Within LDA, tantalum incorporated on the yttrium sublattice in YPdZn₄ intermetallic [F4̄3m] (substitution level 1/4) is found to have an electronic DOS in a window of about ±0.4 eV centered on the Fermi energy of 0.457 states/eV per atom.
Silver incorporated on the nickel sublattice (site 3 of 4) in Fe₃Co₂Ni₇ intermetallic [Pm] (substitution level 1/14) was studied in PBEsol, where its substitution energy equals 1.38 eV.
Within r²SCAN, tantalum incorporated on the niobium sublattice in TiNbGaC (titanium niobium gallium carbide) [P6̄m2] (substitution level 1/8) is found to have a lattice constant a of 3.083 Å, a lattice parameter c of 13.54 Å, a ⟨dNN⟩ (dopant site, 3-fold coordination) of 2.177 Å and a relative change in mean atomic volume of -0.129 %.
Lanthanum incorporated on the scandium sublattice (next to 8 Mg and 6 Sc) in CaMg₅Sc₄ intermetallic [P4/mmm] (substitution level 1/16) was studied in PBEsol, where its electronic DOS in a window of about ±0.4 eV centered on the Fermi energy equals 1.060 states/eV per atom.
Within HSE06, the (110) surface plane of NaLi₂Sb (sodium lithium antimonide) [Fm3̄m] (7.2 Å slab) is found to have a CBM depth below vacuum of 3.22 eV.
Potassium incorporated on the strontium sublattice in SrRh₂B₂N [I4/mmm] (substitution level 1/5) was studied in r2SCAN+D3(BJ)-ATM, where its electronic DOS in a window of about ±0.4 eV centered on the Fermi energy equals 0.290 states/eV per atom.
The (110) surface plane of TiNbMoZn intermetallic [P4mm] (9.2 Å slab) was studied in BEEF-vdW, where its electronic DOS in a window of about ±0.2 eV centered on the Fermi energy equals 0.929 states/eV per atom.
Within HSE06, a neutral boron vacancy defect in YPd₃AuB (yttrium palladium gold boride) [P3̄1m] (36-atom cell, μi = μi(pure element)) (remark: doubtful: it includes the strain energy of another functional's geometry) is found to have an energy of formation of 0.23 eV.